{"formula": "clean Pt(111)", "case": "HfCl4 adsorbed on a full inhibitor layer of acetic acid (bound by AcOH → C2H3O2* + ½ H2; 7.2 per nm²), 1.67 nm² supercell", "xc": "r²SCAN+rVV10", "minimum Hf(molecule)–C(inhibitor) distance [Å]": 3.86, "height of the precursor's Hf relative to the undisturbed layer's topmost non-H atom [Å]": 3.8, "net Bader charge of the adsorbed molecule [e]": 0.00}
{"formula": "amorphous In-Ga-Zn oxide (In:Ga:Zn = 1:3:2)", "case": "Ga atom (bonded to 4 O; 2.98 Å from the defect) at interstitial H (charge -1; as H on metal; nearest metals Zn at 1.7 Å, Zn at 1.7 Å, Ga at 2.8 Å, Ga at 3.0 Å and Ga at 3.4 Å)", "xc": "LAK on r²SCAN geometries", "remark": "such values missed their lab check; a learned potential made the glass; usually not the lowest form at this charge; the sign means little, as η is near 1", "⁷¹Ga quadrupolar coupling constant C_Q [MHz]": 9.4}
{"formula": "clean Si(001)-(2×1) under +1.5% biaxial strain", "case": "reaction GeH4(g) → GeH3* + H* (dissociative adsorption) at the two atoms of one dimer (bare Si and bare Si), 2.44 nm² surface cell", "xc": "transition-state theory on HSE06-D3(BJ)//r²SCAN+rVV10", "remark": "r2SCAN+rVV10 missed its lab check on barriers", "log10 k (s⁻¹) for barrier crossing from the adsorbed state, 800 °C": 10.7, "log10 k (s⁻¹) for barrier crossing from the adsorbed state, 1000 °C": 11.0}
{"formula": "Si–O scission (cluster: Si(CH3)(OH)2-OSi(OH)3, model for: low-k OSG, etchant: aq. OH⁻)", "case": "3 additional explicit water molecules, 1 M etchant, associative mechanism", "xc": "B3LYP-D4/C-PCM", "remark": "this method missed its lab check", "Gibbs free energy at 25 °C of the upper point relative to the lower point (points taken from the ωB97M-V barrier) [kJ/mol]": 79.9}
{"formula": "gas-phase reaction GaCl2(SH) → GaCl2 + SH", "xc": "a collision-limit estimate on r²SCAN-D4//PBE0-D3(BJ)", "remark": "not checked against measurements", "log10 of the upper limit to the high-pressure-limit rate constant (s⁻¹) at 200 °C": -18.3, "log10 of the upper limit to the high-pressure-limit rate constant (s⁻¹) at 300 °C": -12.1, "log10 of the upper limit to the high-pressure-limit rate constant (s⁻¹) at 400 °C": -7.7}
{"formula": "single substitutional Mn impurity in the surface plane of Mo(110)", "xc": "rev-vdW-DF2", "height of the manganese atom over the uppermost atoms of the pristine surface [Å]": -0.05, "off-centre displacement of the manganese atom [Å]": 0.05, "nearest Mn–Mo separation [Å]": 2.63, "Bader effective charge of Mn [e]": 0.04, "change in the slab's magnetic moment [μB]": 2.6, "max. host atom displacement [Å]": 0.04}
{"formula": "reaction Rh(acac)3(g) + 3/2 Al(CH3)3(g) → Rh(s) + 3/2 Al(acac)(CH3)2(g) + 3/2 Hacac(g) + 3/4 C2H4(g)", "case": "Hacac: acetylacetone (enol), acac: acetylacetonate", "xc": "optB88-vdW//rev-vdW-DF2", "remark": "this method missed its lab check, putting depositions too far uphill", "ZPE-uncorrected reaction energy (electronic energies only) [eV]": -2.83, "ΔG at 200 °C with each gas at 1 bar [eV]": -3.79, "ΔG at 300 °C with each gas at 1 bar [eV]": -3.98, "ΔG at 400 °C with each gas at 1 bar [eV]": -4.16}
{"formula": "non-crystalline In–Ga–Zn oxide with [In]:[Ga]:[Zn] = 3:1:1", "case": "In atom (bonded to 4 O; to 5 O without the defect; 2.58 Å from the defect) at an O vacancy holding one H (charge +1; as H on metal; the missing O was bonded to 3 In and 1 Ga; nearest metals Ga at 1.7 Å, In at 2.3 Å, In at 2.6 Å, In at 2.7 Å and In at 3.3 Å)", "xc": "LAK on r²SCAN geometries", "remark": "such values missed their lab check, which had only other elements; a learned potential made the glass", "C_Q (e²qQ/h) of ¹¹⁵In [MHz]": 251}
{"formula": "amorphous InGaZnO4 of low density (5.53 g/cm³)", "case": "Zn atom (bonded to 4 O at 1.93 to 2.09 Å), defect-free, quenched sample 8", "xc": "r²SCAN with semicore states", "remark": "such values missed their lab check; a learned potential made the glass", "⁶⁷Zn C_Q [MHz]": 29.9}
{"formula": "dissociative electron attachment to gas-phase InCl(NH2)2 forming NH2⁻ and InCl(NH2)", "xc": "B2GP-PLYP-D3(BJ)//ωB97X-D3(BJ)", "remark": "not checked against measurements", "thermochemical threshold Eth(0 K) [eV]": 2.30}
{"formula": "OH-terminated disordered RuO2 layer on Ru(0001) at 3.8 OH/nm², modelling native ruthenium oxide", "case": "reaction O-H* + HfCl4 → O-HfCl3* + HCl at a full inhibitor layer of acetic acid (bound by AcOH + OH* → C2H3O2* + H2O; 3.8 per nm²), less one molecule per cell,, 1.57 nm² supercell", "xc": "r²SCAN+rVV10", "remark": "not checked against measurements; one patch of a glass that a learned potential made; other bonds change too; the reference layer relaxed to a lower form", "reaction energy between isolated reactants and isolated products [eV]": -1.20}
{"formula": "quartz (SiO2)", "sg": "No. 154", "case": "gold interstitial (Au_i), charge 0, spin 1/2, about C1 symmetry, nucleus: O with 2 Si at 1.61 to 1.71 Å, 2.51 Å from the atom with the most spin", "xc": "hybrid DFT (HSE06)", "remark": "this charge is never the stable one", "¹⁷O HFC principal value Aii (lowest in magnitude) [MHz]": -61.7, "intermediate-magnitude principal value of the ¹⁷O hyperfine tensor [MHz]": -62.2, "largest-magnitude principal value of the ¹⁷O hyperfine tensor [MHz]": -134, "core contribution to the ¹⁷O Fermi contact term [MHz]": 19.3}
{"formula": "clean Ru(0001)", "case": "surface Ru atom (bonded to 9 Ru, and to I of the adsorbate; level with the adsorbate-free surface's top heavy atom; one of 11 alike) beside reacted SiI4 (split into Si (on Ru) and 4 × I (on Ru)), at a coverage of 0.99/nm²", "xc": "RPBE ΔSCF on r²SCAN+rVV10 geometries", "remark": "its lab check passed, but had no case like this; other products may be lower", "Ru 3d5/2 core-electron binding energy (CEBE) from EF on a scale anchored to one measured line [eV]": 279.73, "binding energy offset of the ruthenium 3d5/2 photoemission peak from the substrate's own peak [eV]": -0.27}
{"formula": "HfO2 (amorphous, 6.7 surface OH per nm²)", "case": "Hf atom (bonded to 4 O, and to 3 O of the surface) of intact adsorbed Hf(OMe)4, at a coverage of 0.84/nm²", "xc": "PBEsol ΔSCF on r²SCAN+rVV10 geometries", "remark": "not checked against measurements; one small patch, and a learned potential made the glass; less sure for a transition metal in a compound", "core-level Hf 4f7/2 binding-energy shift (relative to Hf bonded to 4 O in gaseous Hf(OMe)4) [eV]": -0.33}
{"formula": "hydrogen-passivated Ge(100)-2×1 surface with one hydrogen atom on each dimer atom", "case": "etch step (*Ge)2(*GeH)GeH + NH3(g) → (*Ge)(*GeH)GeH(NH2) + *GeH (NH3 breaking the Ge-Ge back bond), 1.28 nm² surface cell", "xc": "transition-state theory on HSE06-D3(BJ)//r²SCAN+rVV10 with a ωB97M-V cluster correction", "remark": "r2SCAN+rVV10 missed its lab check on barriers", "base-10 logarithm of the reaction rate in s⁻¹ per unoccupied site, starting from the gaseous reactant at 1 Torr and 25 °C": -23.6, "base-10 logarithm of the reaction rate in s⁻¹ per unoccupied site, starting from the gaseous reactant at 1 Torr and 250 °C": -12.4, "base-10 logarithm of the reaction rate in s⁻¹ per unoccupied site, starting from the gaseous reactant at 1 Torr and 600 °C": -6.3, "log₁₀ of the surface reaction rate constant k (s⁻¹) from the adsorbed state at 25 °C": -18.9, "log₁₀ of the surface reaction rate constant k (s⁻¹) from the adsorbed state at 250 °C": -6.2, "log₁₀ of the surface reaction rate constant k (s⁻¹) from the adsorbed state at 600 °C": 0.6}
{"formula": "gas-phase dissociation HfCl2(OEt) → HfCl2 + OEt", "xc": "ωB97M-V//ωB97X-D3(BJ)", "remark": "not checked against measurements; a structure keeps a stray imaginary mode", "bond dissociation energy at 0 K [eV]": 5.07}
{"formula": "gas-phase oxidative addition MoCp(CO)(NO) + H2O → MoHCp(OH)(CO)(NO)", "xc": "ωB97M-V//ωB97X-D3(BJ) (ωB97X-V for some structures)", "remark": "this method missed its lab check on transition metals' reaction enthalpies", "ΔH_rxn at 298 K [kJ/mol]": -73.8, "ΔGr at 1 bar and 100 °C [kJ/mol]": -17.4, "ΔGr at 1 bar and 200 °C [kJ/mol]": -2.2, "ΔGr at 1 bar and 300 °C [kJ/mol]": 12.7, "ΔGr at 1 bar and 400 °C [kJ/mol]": 27.5}
{"formula": "layered hexagonal (held flat) GaN with Zn on 8.33% of the cation sites and Zr on 8.33% of the cation sites", "case": "stress-free, one quasi-random Ga40Zn4Zr4N48 cell", "xc": "DFT (r2SCAN)", "remark": "not checked against measurements", "energy relative to the wurtzite phase [meV per formula unit]": 367.7}
{"formula": "SiC", "sg": "P63mc", "case": "interstitial H at the Si core of the basal 90° Shockley partial, 4H polytype, Burgers vector 1/3⟨1-100⟩, line along ⟨11-20⟩, glide plane (0001), core structure: glide set, with the double-period reconstruction, one defect per 12.3 Å of line", "xc": "HSE06 on r²SCAN geometries", "remark": "the same calculation in r2SCAN missed its lab check in Si", "binding energy to the dislocation in charge state +1 (positive = attractive) [eV]": 1.39, "binding energy to the dislocation in charge state -1 (positive = attractive) [eV]": 0.75}
{"formula": "SiMe3(NMe2) adsorbed on bare β-Si3N4(0001)", "case": "adsorbed without dissociation, 0.67/nm²", "xc": "RPA+rSE@PBEsol//r²SCAN+rVV10", "remark": "not checked against measurements; the surface is metastable, as it has a lower form; at best metastable, as a reacted form is lower in r2SCAN+rVV10", "adsorption energy (negative if bound) [eV]": -2.42}
{"formula": "amorphous Ga-Zn-O with Ga:Zn = 1:1", "case": "O atom (of those within 4 Å) whose 1s level changes most at interstitial H (charge -1)", "xc": "HSE06 ΔSCF on r²SCAN geometries", "remark": "not checked against measurements; a learned potential made the glass; some sites include a lasting rearrangement of the glass; most sites probably have a lower form", "dispersion (1 s.d.) of oxygen 1s core-level shifts among 8 sites [eV]": 0.38}
{"formula": "Ga2O3 in the amorphous state", "case": "O atom (neighbours Ga at 1.84 Å (which has 4 O), Ga at 1.90 Å (5 O), Ga at 1.94 Å (3 O); 2.7 Å from the defect) at an O vacancy (charge +1; the missing O was bonded to 3 Ga; nearest metals Ga at 1.9 Å, Ga at 2.2 Å, Ga at 2.6 Å, Ga at 2.7 Å and Ga at 2.9 Å)", "xc": "HSE06 on r²SCAN geometries", "remark": "a learned potential made the glass; this form is never the stable one in HSE06", "site-projected s spin magnetisation (PAW sphere) [electrons]": 0.014, "on-site p spin magnetisation within the PAW radius [electrons]": 0.046}
{"formula": "Ni(100) (FM state) with Cl on one Ni site 5.2 Å deep", "xc": "rev-vdW-DF2", "height of the chlorine atom over the uppermost atoms of the pristine surface [Å]": -5.13, "off-centre displacement of the chlorine atom [Å]": 0.37, "nearest Cl–Ni separation [Å]": 2.28, "Bader effective charge of Cl [e]": -0.48, "change in the slab's magnetic moment [μB]": -1.0, "max. host atom displacement [Å]": 0.14}
{"formula": "non-crystalline In–Ga–Zn oxide with [In]:[Ga]:[Zn] = 2:1:3", "case": "O atom (bonded to 1 Ga and 2 Zn; 2.95 Å from the defect) at an O vacancy holding two H (charge 0; as two H on metals; the missing O was bonded to 1 In, 1 Ga and 2 Zn; nearest metals Ga at 1.9 Å, Zn at 2.1 Å, Zn at 2.1 Å, In at 2.4 Å and Zn at 3.3 Å)", "xc": "HSE06 on r²SCAN geometries", "remark": "such values missed their lab check; a learned potential made the glass", "C_Q(¹⁷O) [MHz]": -3.67}
{"formula": "oxygen vacancy with incorporated hydrogen near the interface of amorphous SiO2 on amorphous InGaZnO4, model 2", "case": "0.4 Å deep in a-SiO2, measured from interface 1", "xc": "hybrid DFT (HSE06)", "remark": "one site in one model; includes a wider rearrangement of the stack; not checked against measurements", "binding energy relative to interstitial H 5.0 Å into amorphous SiO2, bound positive, Fermi level at the amorphous InGaZnO4 conduction band edge [eV]": 0.80}
{"formula": "wurtzite AlN", "sg": "No. 186", "case": "chromium interstitial (Cr_i)", "xc": "r²SCAN with HSE06 band edges", "remark": "a lower state may be missing; an unsure finite-size correction", "zero-phonon line for hole capture in charge state +1 [eV]": 2.89, "lattice reorganization energy λ (h⁺ capture, initial q = +1) [eV]": 0.74, "⟨ħω⟩ (h⁺ capture, initial q = +1) [meV]": 88, "lower-bound Huang-Rhys factor for capture of a hole by the defect with charge +1": 8.4, "ΔEb (classical, nonradiative hole capture, q = +1) [eV]": 1.56, "photoluminescence linewidth at 300 K for recombination of a valence-band hole with the defect in charge state +1 [eV]": 0.62}
{"formula": "first intermediate in the aqueous cleavage of the Si-N bond of Si(NH2)3-N(SiH3)2 (a cluster model of silicon nitride) by HF with H3PO4", "case": "3 further explicit waters, etchant at 1 mol/L, its parts already together, associative path; at this point: adduct", "xc": "B3LYP-D4/C-PCM", "Si-N bond distance (bond to the leaving group) [Å]": 1.745, "interatomic distance between Si and F in the new bond [Å]": 1.736, "entering group–reaction centre–leaving group bond angle [°]": 93}
{"formula": "H adsorbed on clean W(110), coverage 4.7 nm⁻²", "case": "removal of one surface atom as W(g), 0.85 nm² surface cell", "xc": "RPBE//r²SCAN+rVV10", "remark": "not checked against measurements; an upper bound", "E_rem, lowest value among the sites found, any ligands sourced from the surface [eV]": 9.05}
{"formula": "alpha-Al2O3", "case": "copper interstitial (Cu_i), charge state +1", "xc": "DFT (r2SCAN)", "mean QTAIM charge q(O) of 6 atoms 2.1 Å from the centre of the defect [e]": -1.64, "mean QTAIM charge q(Al) of 2 atoms 2.2 Å from the centre of the defect [e]": 2.50, "mean QTAIM charge q(Al) of 6 atoms 2.8 Å from the centre of the defect [e]": 2.52, "net atomic charge from Bader analysis for one O atom 3.3 Å from the center of the defect [e]": -1.68}
{"formula": "rock-salt TaC", "sg": "Fm-3m", "case": "Al on Ta's site", "xc": "DFT (PBEsol)", "remark": "not checked against measurements", "one third of the trace of the isotropic elastic dipole tensor, Tr(P)/3 (positive if the defect expands the lattice) [eV]": -5.2}
{"formula": "hydrogen-containing amorphous carbon (36 at.% H, cell formula C96H54)", "case": "reaction C=C + H2O → C(OH)-CH of one molecule with one C=C bond, at one 1.33 Å bond picked as typical, with the attacked C bonded to 3 C, and the double bond's other C to 3 C at angles of 108° and 125° to the bond", "xc": "PBE0-D3(BJ) on r²SCAN+rVV10 geometries", "remark": "the glass is a bond-switching model; the highest of 2 saddles", "calculated HOMO–LUMO gap of the transition-state cell at Γ [eV]": 3.13}
{"formula": "gaseous RuHF", "case": "name: fluorohydridoruthenium", "xc": "ωB97X-D3(BJ)", "remark": "a ground state's spin is unsure", "d(Ru–H) [Å]": 1.679, "d(Ru–F) [Å]": 1.905, "θ(F–Ru–H) [°]": 158}